Simulation summary

TlRhO2(OH)2 in C2/c | r²SCAN+rVV10 | net magnetization: 0.00 Bohr magnetons per atom